orthorhombic Mo4Cu3Pt (space group Fmm2) by SevenNet-l3i5 (machine-learned potential) => wavenumber of the lowest-lying optical phonon at the Brillouin zone centre (negative if imaginary) -46.58 cm⁻¹
cubic LiLuPtSn (space group F-43m) by LDA => wavenumber of the lowest-lying optical phonon at the Brillouin zone centre (negative if imaginary) 130.3 cm⁻¹, one-third of the trace of the high-frequency dielectric tensor 18.33, static refractive index n(0) averaged over directions 4.281, ne − no 0.000
rhombohedral CaZrBi2 (space group R-3m) by r2SCAN => wavenumber of the lowest-lying optical phonon at the Brillouin zone centre (negative if imaginary) 86.47 cm⁻¹
tetragonal BaCu2S2 (space group I4_1/amd), under biaxial strain of -3% in the (001) plane by r²SCAN+D3(BJ) => wavenumber of the lowest-lying optical phonon at the Brillouin zone centre (negative if imaginary) 22.69 cm⁻¹, one-third of the trace of the high-frequency dielectric tensor 5.716, static refractive index n(0) averaged over directions 2.391
MgCd5S2Te4 (space group P3m1) by HISS => wavenumber of the lowest-lying optical phonon at the Brillouin zone centre (negative if imaginary) 21.64 cm⁻¹
TlGaF4 (space group P4/mmm) by PBEsol => wavenumber of the lowest-lying optical phonon at the Brillouin zone centre (negative if imaginary) -36.71 cm⁻¹
monoclinic BeZn2CdTe4 (space group Pm) by r2SCAN => wavenumber of the lowest-lying optical phonon at the Brillouin zone centre (negative if imaginary) 42.65 cm⁻¹
Ca4Cd4SiGe3 (space group I4mm) by PBEsol => wavenumber of the lowest-lying optical phonon at the Brillouin zone centre (negative if imaginary) 76.64 cm⁻¹
orthorhombic ScZr2N3 (space group Immm) by PBEsol => wavenumber of the lowest-lying optical phonon at the Brillouin zone centre (negative if imaginary) 190.8 cm⁻¹, e-ph coupling constant 0.481, electronic mean free path at room temperature 8.645 nm
CuAl2-type diiron boride, at 4 GPa by r2SCAN => wavenumber of the lowest-lying optical phonon at the Brillouin zone centre (negative if imaginary) -135.1 cm⁻¹
orthorhombic BeCd2Zn2Te5 (space group Imm2) by PBEsol => wavenumber of the lowest-lying optical phonon at the Brillouin zone centre (negative if imaginary) 31.64 cm⁻¹
beta-hafnium nitride bromide by LDA => wavenumber of the lowest-lying optical phonon at the Brillouin zone centre (negative if imaginary) 83.63 cm⁻¹
monoclinic GaPS2Se2 (space group C2) by r²SCAN+D3(BJ) => wavenumber of the lowest-lying optical phonon at the Brillouin zone centre (negative if imaginary) 63.88 cm⁻¹, one-third of the trace of the high-frequency dielectric tensor 5.973, static refractive index n(0) averaged over directions 2.444
XA-type Fe2CoSi, under biaxial strain of +0.75% in the (001) plane by PET-OMat-S (machine-learned potential) => wavenumber of the lowest-lying optical phonon at the Brillouin zone centre (negative if imaginary) 250.8 cm⁻¹
monoclinic Na2Ga2OSe3 (space group C2) by HSE06 => wavenumber of the lowest-lying optical phonon at the Brillouin zone centre (negative if imaginary) 63.53 cm⁻¹
NaBe4As3 (space group P4/mmm) by PET-MAD-S 1.6 (machine-learned potential) => wavenumber of the lowest-lying optical phonon at the Brillouin zone centre (negative if imaginary) 71.75 cm⁻¹
HfSeH2 (space group I4mm) by PET-OMat-S (machine-learned potential) => wavenumber of the lowest-lying optical phonon at the Brillouin zone centre (negative if imaginary) 158.1 cm⁻¹
triclinic NaHgBiBr3Cl3 (space group P1) by PBEsol => wavenumber of the lowest-lying optical phonon at the Brillouin zone centre (negative if imaginary) 28.94 cm⁻¹, one-third of the trace of the high-frequency dielectric tensor 3.700, static refractive index n(0) averaged over directions 1.923
monoclinic Ag2ZnIn2Se4S (space group Cm) by PET-OMat-S (machine-learned potential) => wavenumber of the lowest-lying optical phonon at the Brillouin zone centre (negative if imaginary) 27.55 cm⁻¹
orthorhombic In4NSb3 (space group Amm2) by PBEsol => wavenumber of the lowest-lying optical phonon at the Brillouin zone centre (negative if imaginary) 26.24 cm⁻¹
rhombohedral K2ZnGeCl6 (space group R3), under biaxial strain of -1.5% in the (10-10) plane by HSE06 => wavenumber of the lowest-lying optical phonon at the Brillouin zone centre (negative if imaginary) 31.28 cm⁻¹
rhombohedral Cu3VSSe3 (space group R3m) by r2SCAN => wavenumber of the lowest-lying optical phonon at the Brillouin zone centre (negative if imaginary) 77.02 cm⁻¹
La2Ge2Se (space group R-3m), at 8 GPa by PBEsol => wavenumber of the lowest-lying optical phonon at the Brillouin zone centre (negative if imaginary) 115.4 cm⁻¹
tetragonal Hf2CrIn (space group P4/mmm) by r2SCAN => wavenumber of the lowest-lying optical phonon at the Brillouin zone centre (negative if imaginary) 83.22 cm⁻¹
Pb2CdSnSe4 (space group R3m) by HSE06 => wavenumber of the lowest-lying optical phonon at the Brillouin zone centre (negative if imaginary) 29.77 cm⁻¹
magnesium aluminum oxide spinel, -0.8% [110] uniaxial strain by PBEsol => wavenumber of the lowest-lying optical phonon at the Brillouin zone centre (negative if imaginary) 251.5 cm⁻¹, lattice thermal conductivity (κxx + κyy + κzz)/3 at room temperature 34.83 W m⁻¹ K⁻¹, lattice thermal conductivity (κxx + κyy + κzz)/3 at room temperature with one isotope per element 35.24 W m⁻¹ K⁻¹; vs observed: unstrained MgAl2O4 (Fd-3m): thermal conductivity = 15 W/(m K) (ceramic)
triclinic CoSnCl5F (space group P1), at 0.5 GPa by r2SCAN => wavenumber of the lowest-lying optical phonon at the Brillouin zone centre (negative if imaginary) 87.12 cm⁻¹
tetragonal LaAg2Si2 (space group I4/mmm) by r2SCAN => wavenumber of the lowest-lying optical phonon at the Brillouin zone centre (negative if imaginary) 93.83 cm⁻¹
Be5Pt (space group F-43m), +2.25% shear strain between [001] and [110] by PBEsol => wavenumber of the lowest-lying optical phonon at the Brillouin zone centre (negative if imaginary) 271.4 cm⁻¹
cubic BaSrCdMoO6 (space group F-43m), fixed BaSrZnMoO6 cell by PET-MAD-S 1.6 (machine-learned potential) => wavenumber of the lowest-lying optical phonon at the Brillouin zone centre (negative if imaginary) -179.7 cm⁻¹
orthorhombic Zr2VB4 (space group Immm), under biaxial strain of -1.2% in the (001) plane by PBEsol => wavenumber of the lowest-lying optical phonon at the Brillouin zone centre (negative if imaginary) 179.6 cm⁻¹
nickel(II) orthosilicate spinel, under biaxial strain of +3% in the (111) plane, other dimensions fixed by PBEsol => wavenumber of the lowest-lying optical phonon at the Brillouin zone centre (negative if imaginary) 141.5 cm⁻¹